When an F atom (in F4W; bonded to W; F-W 1.83 Å) of reacted WF6 (split into F4W (on Al and N) and 2 × F (on Al)) on AlN(10-10) (clean surface) (coverage 1.08 per nm²) is calculated with PBEsol ΔSCF on r2SCAN+rVV10 geometries (remark: its lab check passed, but had no case like this; other products may be lower), the F 1s binding energy (referenced to the vacuum level of the adsorbate-free surface, calibrated to one measured line) is 689.55 eV.

When an F atom (bonded to Al of the surface) of reacted SF4 (split into F2OS (with O from the slab, with no bond to the surface), HF (with H from the slab, with no bond to the surface) and F (on Al)) on amorphous Al2O3 surface at a coverage of 7.2 OH per nm² (coverage 0.90 per nm²) is calculated with PBEsol ΔSCF on r2SCAN+rVV10 geometries (remark: its lab check passed, but had no case like this; one small patch, and a learned potential made the glass; the surface is metastable, as it has a lower form; other products may be lower), the F 1s binding energy (referenced to the vacuum level of the adsorbate-free surface, calibrated to one measured line) is 689.96 eV.

We ran r2SCAN ΔSCF on r2SCAN+rVV10 geometries on an F atom (bonded to Si of the surface) of reacted BF3 (split into CH3BF2 (with CH3 from the slab, with no bond to the surface) and F (on Si)) on CH3–Si(111) with 100% coverage of the atop sites (coverage 0.87 per nm²) (remark: its lab check passed, but had no case like this; other products may be lower) and found that its F 1s binding energy (referenced to the vacuum level of the adsorbate-free surface, calibrated to one measured line) is 689.65 eV.

When an F atom (bonded to 3 Ru of the surface) of reacted SF4 (split into F3S (on Ru) and F (on Ru)) on Ru(0001)-(2×2) with 0.25 ML of O in hcp sites (coverage 0.99 per nm²) is calculated with PBEsol ΔSCF on r2SCAN+rVV10 geometries (remark: its lab check passed, but had no case like this; other products may be lower), the binding energy of the F 1s photoemission line (zero at the Fermi level, calibrated using one measured line) is 683.17 eV.

We ran r2SCAN ΔSCF on r2SCAN+rVV10 geometries on an F atom (bonded to Hf, and to Hf of the surface; one of 2 alike) of intact adsorbed HfF4 on monoclinic HfO2(-111) hydroxylated to 2.3 bridged and 2.3 terminal OH groups/nm² (coverage 0.76 per nm²) (remark: its lab check passed, but had no case like this) and found that its F 1s binding energy (referenced to the vacuum level of the adsorbate-free surface, calibrated to one measured line) is 690.55 eV.

We ran r2SCAN ΔSCF on r2SCAN+rVV10 geometries on an F atom (bonded to Si of the surface) of reacted CF (split into C (on Si) and F (on Si)) on bare CoSi2(111), ending in a Si-Co-Si trilayer (coverage 0.91 per nm²) (remark: its lab check passed, but had no case like this; other products may be lower) and found that its binding energy of the F 1s photoemission line (zero at the Fermi level, calibrated using one measured line) is 684.91 eV.

We ran PBEsol ΔSCF on r2SCAN+rVV10 geometries on an F atom (bonded to B) of intact adsorbed BF3 on bare TiN(100) (coverage 0.86 per nm²) (remark: its lab check passed, but had no case like this) and found that its binding energy of the F 1s photoemission line (zero at the Fermi level, calibrated using one measured line) is 686.80 eV.

We ran r2SCAN ΔSCF on r2SCAN+rVV10 geometries on an F atom (bonded to B; one of 3 alike) of intact adsorbed BF3 on amorphous Si3N4 surface with 4.3 NH2 and 4.3 NH groups per nm² (coverage 0.86 per nm²) (remark: its lab check passed, but had no case like this; one small patch, and a learned potential made the glass; the surface is metastable, as it has a lower form) and found that its F 1s binding energy (referenced to the vacuum level of the adsorbate-free surface, calibrated to one measured line) is 690.10 eV.

We ran r2SCAN ΔSCF on an added F atom (bonded to 4 Ti at 2.23 to 2.31 Å; in the electrode's outer plane) at F on N's site (in the electrode's outer plane) in a stack of amorphous HfO2 sandwiched between TiN(001) electrodes with 5.2 additional O atoms/nm² (remark: atoms' shifts narrowly missed their lab check; one small model of the interface; the stack has a lower, rebuilt form; includes a wider rearrangement of the stack; atoms move off their sites; the oxide's binding energies are probably too high) and found that its fluorine 1s photoelectron binding energy Eb below the Fermi level, calibrated to one experimental reference line is 685.47 eV.

When an F atom (bonded to Ga; accepting an H bond from O; one of 2 alike) of intact adsorbed GaF3 on silanol-terminated SiO2 (α-cristobalite, (101) face) with 4.9 single ≡Si–OH sites per nm² (coverage 0.61 per nm²) is calculated with HSE06 ΔSCF on r2SCAN+rVV10 geometries (remark: its lab check passed, but had no case like this), the F 1s binding energy (referenced to the vacuum level of the adsorbate-free surface, calibrated to one measured line) is 691.17 eV.

We ran RPBE ΔSCF on r2SCAN+rVV10 geometries on an F atom (bonded to C; one of 2 alike) of intact adsorbed CF2 on NiAl(110) (clean surface) (coverage 1.08 per nm²) (remark: its lab check passed, but had no case like this; at best metastable, as a reacted form is lower) and found that its binding energy of the F 1s photoemission line (zero at the Fermi level, calibrated using one measured line) is 686.76 eV.

We ran PBEsol ΔSCF on HSE06 geometries on an added F atom (bonded to 1 C at 1.43 Å; 0.7 Å into the amorphous SiO2 from the interface at the C face (000-1) of 4H-SiC) at a C dangling bond (backed by three Si) with added F (charge 0; at the interface at the C face (000-1) of 4H-SiC) in a stack of polar-face SiO2/4H-SiC interface model 3 (remark: atoms' shifts narrowly missed their lab check; one small model of the interface) and found that its F 1s binding energy relative to the 4H-SiC valence band maximum, calibrated to one measured line is 684.76 eV.

We ran RPBE ΔSCF on r2SCAN+rVV10 geometries on an F atom (in F4Mo; bonded to Mo, and to Mo of the surface) of reacted MoF6 (split into F4Mo (on Mo and O) and 2 × F (on Mo)) on Mo(110)-(2×1)-O (θ = 1/2, 3-fold hollow sites) (coverage 0.89 per nm²) (remark: its lab check passed, but had no case like this; other products may be lower) and found that its binding energy of the F 1s photoemission line (zero at the Fermi level, calibrated using one measured line) is 684.07 eV.